BrF$_2$HgNa [P2$_1$/m] / r2SCAN+rVV10 / mean Bader charge (Na) 0.90 e / mean Bader charge (Hg) 1.06 e / mean Bader charge (Br) -0.42 e / mean Bader charge (F) -0.77 e
B$_3$Eu$_2$Na$_3$O$_9$ [Amm2] / DFT-r2SCAN / mean Bader charge (Na) 0.89 e / mean Bader charge (Eu) 2.14 e / mean Bader charge (B) 2.39 e / mean Bader charge (O) -1.57 e
Pb$_4$Se$_5$Sn [R$\bar{3}$m] / r2SCAN+rVV10 / mean Bader charge (Pb) 0.94 e / mean Bader charge (Sn) 0.95 e / mean Bader charge (Se) -0.94 e
Ba2AgIn [P4/mmm] / DFT-r2SCAN / mean Bader charge (Ba) 1.12 e / mean Bader charge (Ag) -1.00 e / mean Bader charge (In) -1.23 e
Ti2MnCo [P4/mmm] / DFT-r2SCAN / mean Bader charge (Ti) 1.24 e / mean Bader charge (Mn) -1.18 e / mean Bader charge (Co) -1.30 e
Cs3PuCl7 [Cm] / r2SCAN+U / mean Bader charge (Cs) 0.89 e / mean Bader charge (Pu) 2.30 e / mean Bader charge (Cl) -0.71 e
Mg3(BO3)F3 [P63/m] / DFT-r2SCAN / mean Bader charge (Mg) 1.78 e / mean Bader charge (B) 2.42 e / mean Bader charge (O) -1.68 e / mean Bader charge (F) -0.90 e
Ag$_2$La$_8$Sn [C2/m] / DFT-r2SCAN / mean Bader charge (La) 0.65 e / mean Bader charge (Ag) -1.70 e / mean Bader charge (Sn) -1.84 e
Ge$_4$Ni$_3$PdY$_2$ [P$\bar{4}$m2] / DFT-r2SCAN / mean Bader charge (Y) 1.75 e / mean Bader charge (Ni) -0.50 e / mean Bader charge (Pd) -0.74 e / mean Bader charge (Ge) -0.31 e
RbPtWO6 [Imma] / DFT-r2SCAN / mean Bader charge (Rb) 0.92 e / mean Bader charge (Pt) 1.94 e / mean Bader charge (W) 3.17 e / mean Bader charge (O) -1.00 e
KNiPu$_2$S$_4$ [Cmcm] / DFT-r2SCAN / mean Bader charge (K) 0.83 e / mean Bader charge (Ni) 0.45 e / mean Bader charge (Pu) 1.76 e / mean Bader charge (S) -1.20 e
BrCl$_4$Pa [Pnnm] / r2SCAN+rVV10 / mean Bader charge (Pa) 2.60 e / mean Bader charge (Br) -0.56 e / mean Bader charge (Cl) -0.51 e